According to r2SCAN+rVV10//rev-vdW-DF2, MoCp adsorbed on Mo(110) precovered with 10.7 O per nm² (1.12 nm² of surface per periodic cell) (remark: the same calculation in rev-vdW-DF2 missed its lab check on clean surfaces; the layer has a lower arrangement that the search missed) has an E_f [reference phases: Mo(s), CH₄(g), H₂(g)] of 5.47 eV.

According to rev-vdW-DF2, the Mo₂N(001) slab (β phase, Mo/N termination) with Mo(HI)(NH) adsorbed (remark: this method missed its lab check) has a formation energy referenced to solid Mo and gas-phase HI, NH₃ and H₂ of 0.11 eV.

According to RPBE, the Al surface vacancy at the fcc Al (110) surface (larger supercell (160 sites), unreconstructed surface) (remark: not checked against measurements; this ideal face wouldn't be stable in equilibrium) has a formation energy relative to the bulk of 0.18 eV.

According to rev-vdW-DF2, IrH(PF3)3 adsorbed on Ir(111) precovered with 5.6 CO per nm² (1.61 nm² cell) (remark: this method missed its lab check on clean surfaces) has a formation energy referenced to solid Ir and gas-phase HF, PH₃ and H₂ of -7.64 eV and a ΔΔE_ads vs. clean surface (positive = weaker binding) of 0.59 eV.

At the r2SCAN+rVV10//rev-vdW-DF2 level, Ru(PF₃)* on P-precovered Ru(0001), 5.9 P nm⁻² (1.02 nm² of surface per periodic cell) (remark: the same calculation in rev-vdW-DF2 missed its lab check on clean surfaces; the surface itself rearranges) shows a formation energy referenced to solid Ru and gas-phase HF, PH₃ and H₂ of -3.07 eV.

At the hybrid DFT (HSE06) level, the N_O defect in melt-quenched amorphous InGaZnO₄ (quench rate: 270 K/ps) (O site originally coordinated by two Ga (1.87, 1.92 Å), In (2.18 Å) and Zn (2.22 Å), E_F at the CBM, referenced to ½N₂ and ½O₂) (remark: a learned potential made the glass; not checked against measurements, and a related check on crystals missed; a single hole may be bound too weakly; one site in one model; may include the glass's own relaxation) shows an energy of formation for charge state 0 of 4.84 eV.

At the HISS level, a defect of charge +2 consisting of holes self-trapped as a peroxide in an amorphous oxide of indium, gallium and zinc in the atomic ratio 1:4:1 (on atoms within a few Å of an O site at the top of the valence band, originally bonded to Ga at 1.82 Å, Zn at 2.00 Å, In at 2.12 Å, Fermi level at the conduction band minimum, against the perfect film) (remark: a learned potential made the glass; not checked against measurements, and a related check on crystals missed; one site in one model) shows an energy of formation for charge state +2 of 5.69 eV.

At the HSE06 (relaxed in HSE06) level, interstitial Cl in amorphous In-Zn oxide (In:Zn = 1:1) (at a site where it rests at charge -1 as a chloride ion, with Cl bonded to Zn at 2.33 Å, Zn at 2.61 Å, Zn at 2.72 Å, Fermi level at the conduction band minimum, against ½Cl2) (remark: a learned potential made the glass; not checked against measurements; one site in one model) shows an energy of formation for charge state -1 of -0.34 eV.